FeB4 [Pnnm], (010) surface plane, 7.9 Å thick layer; GGA-PBEsol; DOS near E_F (about ±0.2 eV) 0.330 states/eV per atom; electron spin polarization in an energy window around E_F -16.90 %; maximum atom-resolved spin moment 0.470 Bohr magnetons